{"formula": "TiP-type ZrAs", "case": "face: (0 0 1), rich: As", "xc": "r2SCAN", "surface energy of the lowest termination of (001) at the As-rich limit [J/m²]": 0.91, "work function of the lowest termination of (001) at the As-rich limit [eV]": 5.76}